First-principles data

Crystal	Space group	Method	Peak n-type ZT at 900 K with the lattice thermal conductivity scaled from 300 K
B2CS	No. 122	derived from AMSET without the carriers' screening of phonons (r2SCAN's bands fitted to HSE06's, with spin-orbit coupling), and from the phonons' Boltzmann equation (r2SCAN)	0.071
majindeite (Mo3Mg2O8)	-	derived from AMSET without the carriers' screening of phonons (r2SCAN's bands fitted to HSE06's, with spin-orbit coupling), and from the phonons' Boltzmann equation (r2SCAN+U)	0.0189
AlLa3Te6	No. 36	derived from AMSET without the carriers' screening of phonons (r2SCAN's bands fitted to HSE06's, with spin-orbit coupling), and from the phonons' Boltzmann equation (r2SCAN+rVV10)	0.632
ordered Mg0.5Cd0.5Se	No. 115	derived from AMSET without the carriers' screening of phonons (r2SCAN's bands fitted to HSE06's, with spin-orbit coupling), and from the phonons' Boltzmann equation (r2SCAN)	0.166
Bi6MoO12	R-3	derived from AMSET without the carriers' screening of phonons (r2SCAN's bands fitted to HSE06's, with spin-orbit coupling), and from the phonons' Boltzmann equation (r2SCAN)	0.3377
ScVO2(TeO3)2	P21/c	derived from AMSET without the carriers' screening of phonons (r2SCAN's bands fitted to HSE06's, with spin-orbit coupling), and from the phonons' Boltzmann equation (r2SCAN)	0.017
wurtz-stannite SnCdLi2S4	-	derived from AMSET without the carriers' screening of phonons (r2SCAN's bands fitted to HSE06's, with spin-orbit coupling), and from the phonons' Boltzmann equation (r2SCAN+rVV10)	0.158
GaScO3	No. 185	derived from AMSET without the carriers' screening of phonons (r2SCAN's bands fitted to HSE06's, with spin-orbit coupling), and from the phonons' Boltzmann equation (r2SCAN)	0.0456
InMg2SbN4	No. 31	derived from AMSET without the carriers' screening of phonons (r2SCAN's bands fitted to HSE06's, with spin-orbit coupling), and from the phonons' Boltzmann equation (r2SCAN)	0.0269
Mg2Te3O8	No. 15	derived from AMSET without the carriers' screening of phonons (r2SCAN's bands fitted to HSE06's, with spin-orbit coupling), and from the phonons' Boltzmann equation (r2SCAN)	0.153
SnZnAg2S4	No. 121	derived from AMSET without the carriers' screening of phonons (r2SCAN's bands fitted to HSE06's, with spin-orbit coupling), and from the phonons' Boltzmann equation (r2SCAN+rVV10)	0.892
Bi2La4O9	No. 1	derived from AMSET without the carriers' screening of phonons (r2SCAN's bands fitted to HSE06's, with spin-orbit coupling), and from the phonons' Boltzmann equation (r2SCAN)	0.102